DFT results

Compound & Symmetry & Theory & Result \\
\hline
spinel cadmium aluminum oxide & - & DFT-r2SCAN & volumetric mass density 5.21 g/cc; decomposition energy ΔEd (compound minus competing phases) 28 meV per atom; atomisation energy per atom 5.50 eV/atom \\
PdHgCd2 & Fm-3m & DFT-r2SCAN & volumetric mass density 11.67 g/cc; atomisation energy per atom 1.84 eV/atom; DOS at EF 0.279 per eV per atom \\